Simulation summary

1. hafnium zirconium tin oxide Hf6ZrSnO16 (#111), (110)-oriented surface: r²SCAN surface energy per unit area 1.15 J m-2
2. Th4Cr2Ni2Si6CSe2 (I4/mmm), (001) surface: r²SCAN surface energy per unit area 0.38 J m-2
3. palmierite-type Ba3Nb2O8, (0001)-oriented surface: r²SCAN surface energy per unit area 0.71 J m-2
4. Mn-Fe-Rh-Pt compound MnFe5RhPt (#99), (110)-oriented surface: r²SCAN surface energy per unit area 2.18 J m-2
5. zirconium phosphide Zr3P (#62), (001)-oriented surface: GGA-PBEsol surface energy per unit area 2.03 J m-2
6. Cr5B6 (Cmmm), (111) surface, no spin: GGA-PBEsol surface energy per unit area 2.87 J m-2
7. LiCa2YHf3ZrO12 (P41), (001) surface: r²SCAN (remark: may be polar) surface energy per unit area 1.60 J m-2
8. Nb-W compound NbW9 (#166), (10-10)-oriented surface: r²SCAN surface energy per unit area 3.65 J m-2
9. Lu-Ag-Ga compound Lu2AgGa3 (#156), (01-13)-oriented surface: r²SCAN surface energy per unit area 1.40 J m-2
10. Y3NiAl3Si2 (P-62m), (11-21) surface, no spin: r²SCAN surface energy per unit area 1.35 J m-2
11. Li2ZnBe3B2O8 (#81), (110)-oriented surface: r²SCAN surface energy per unit area 1.12 J m-2
12. palladium tin oxide PdSn4O10 (#31), (010)-oriented surface: r²SCAN surface energy per unit area 1.40 J m-2
13. PaNi2OsBe2 (Cmmm), (041) surface, no spin: r²SCAN surface energy per unit area 2.41 J m-2
14. hafnium zirconium oxide Hf7ZrO16 (#119), (103)-oriented surface: r²SCAN surface energy per unit area 1.59 J m-2
15. yttrium indium germanide Y2InGe2 (#127), (211)-oriented surface: r²SCAN surface energy per unit area 0.88 J m-2
16. scandium magnesium nitride Sc3MgN (#221), (100)-oriented surface: r²SCAN surface energy per unit area 1.27 J m-2